DFT results

Formula	Space group	Case	Method	Remark	Result
Ag2CdGeTe4	I-42m	-	PET-OMAD-S+D3(BJ) (machine-learned potential)	-	mean atomic volume 30.2 Å³/atom
SnCdS2	P-3m1	on the lattice of SnHgS2	TM	-	DOS within ~0.2 eV of E_F 0.200 states/eV per atom; Fermi velocity averaged over the Fermi surface 4.423 10⁵ m/s
Y4ZrCu	P4/mmm	-	PBEsol	-	elastic stiffness coefficient c33 84.93 GPa; elastic stiffness coefficient c44 36.44 GPa; ħω_p (directional average) 2.957 eV; basal-plane Drude plasma energy ħω_p 3.363 eV; intraband plasma energy for polarisation parallel to the c axis 1.902 eV; bulk resistivity × MFP, directional mean 15.87 10⁻¹⁶ Ω m²
CsCuSe	Cmcm	-	r2SCAN	-	hole conductivity effective mass (directional harmonic mean) 1.335 m_e
TiTaCu2Ge4	P4mm	-	PET-OMat-S (machine-learned potential)	-	mean atomic volume 15.3 Å³/atom
SrAl2P2	P63/mmc	-	PBEsol	without LO-TO splitting	highest-frequency Γ mode without LO–TO splitting 432 1/cm
orthorhombic InVO4	-	-	PBE0	-	calculated direct gap E_g,dir 5.426 eV
BaRh3B2	P6/mmm	-2% biaxial strain in the (0001) plane	PBEsol+SOC	-	DOS within ~0.2 eV of E_F 0.414 states/eV per atom
V2Al3	C2/m	-1% uniaxial strain along [001]	r2SCAN	-	lowest zone-center optical phonon frequency (negative if imaginary) 203.4 1/cm
ZrTiSi	I4/mmm	-	r2SCAN	-	phonon-limited in-plane resistivity ρ_ab at room temperature 38.07 uOhm cm; ρ_c (phonon-limited, 300 K) 40.36 uOhm cm; electron-phonon coupling strength λ 0.547; electron MFP at room temperature 3.324 nm
Cu2ZnSnS3Se	P1	-	r²SCAN+SOC	-	calculated bandgap energy 0.37 eV
ReMn2Ga	Fm-3m	-	HSE06	-	polycrystalline shear modulus in the Voigt-Reuss-Hill approximation 152.4 GPa; aggregate Young's modulus Y (VRH) 388.7 GPa; elastic stiffness coefficient c11 469.8 GPa; elastic stiffness coefficient c12 197.6 GPa; elastic stiffness coefficient c44 164.3 GPa; Poisson's ratio ν_H in the Hill approximation 0.275
NaLi2VS2Se2	Cmm2	-	PBEsol	-	ΔE_f -0.98 eV atom⁻¹
CaCu2AlS4	I-42m	-	r2SCAN	doubtful: the average over energy may be far from the value at the Fermi level itself, and can even change the other way	DOS within ~0.2 eV of E_F 0.389 states/eV per atom
A15 Cr3Ge	-	-	PBEsol+DMFT	-	largest long-lived d-shell local moment in the paramagnetic state 0.195 μB; maximum short-time (τ = 0) d-shell moment 1.962 μB; quasiparticle mass enhancement 1.288
Ba4MgTe5	R-3m	-	LDA	-	conduction-band effective mass 0.30 m_e
Zr3SSeTe4	P3m1	+2% biaxial strain in the (0001) plane, other dimensions held	HSE03+SOC	-	DOS within ~0.2 eV of E_F 0.110 states/eV per atom
Ni6Au3ZnCu2	C2/m	-	mBEEF	-	net spin moment 0.35 μ_B/atom
L12 TiAl3	Pm-3m	-0.5% uniaxial strain along [110]	LDA	-	DOS within ~0.2 eV of E_F 0.577 states/eV per atom; Fermi velocity averaged over the Fermi surface 5.251 10⁵ m/s; ΔE vs. the undeformed cell 0.242 meV per atom; uniaxial stress (tension positive) -1.069 GPa
Ta3Mn3Ir3Al2Tl	Imm2	-	r²SCAN+rVV10	-	calculated bandgap energy 0.40 eV
Cd2MnI5Cl	Cm	-3% uniaxial strain along [100]	r²SCAN+rVV10	-	mean atomic volume 33.3 Å³/atom
alpha-cristobalite GaPO4	-	-	PBEsol	-	polycrystalline shear modulus in the Voigt-Reuss-Hill approximation 23.88 GPa; aggregate Young's modulus Y (VRH) 48.71 GPa; Poisson's ratio ν_H in the Hill approximation 0.020; longitudinal sound velocity v_l (polycrystalline) 3.906 km s⁻¹; transverse acoustic velocity v_T in polycrystalline form 2.734 km s⁻¹
MoIr	Amm2	-	PBEsol	-	electron-phonon coupling strength λ 0.628; electron MFP at room temperature 4.452 nm
HgZn3Te2S2	Cm	-	PET-OMAD-S (machine-learned potential)	-	ΔE_f -0.42 eV atom⁻¹